First-principles data

TlGeAsO₆ [P-31c], (10-12) face by r2SCAN+rVV10 → IE (semilocal DFT) 8.34 eV, semilocal EA 6.94 eV
cristobalite-type BAsO₄ [I-4], (100) face by r2SCAN+rVV10 → IE (semilocal DFT) 10.35 eV, semilocal EA 4.86 eV